Compound; Space group; Method; Density [g/cm³]; Energy above competing phases [meV/atom]; Cohesive energy [eV/atom]
tetragonal Sr2BeN2; I4/mmm, #139; DFT (r2SCAN); 4.09; -32; 4.38